At the r²SCAN level, Cu₂TiS₃ (#12) shows an electron mass (along b) of 0.80 m_e, an electron mass (at 13° from [101]) of 1.2 m_e and an electron mass (at 29° from c) of 8.3 m_e. At the r²SCAN level, LiTlMoO₄ (#8) shows an electron mass (at 13° from the normal to the bc plane) of 1.6 m_e, an electron mass (along b) of 1.8 m_e and an electron mass (at 13° from c) of 1.8 m_e. According to r2SCAN+rVV10, Fr₃Ag₃As₂ (#166) has an electron mass (in the ab plane) of 0.35 m_e and an electron mass (along c) of 0.44 m_e. At the r²SCAN level, IrPS (P21/c) shows an electron mass (at 3° from the normal to the bc plane) of 0.29 m_e, an electron mass (at 3° from c) of 0.76 m_e and an electron mass (along b) of 1.3 m_e.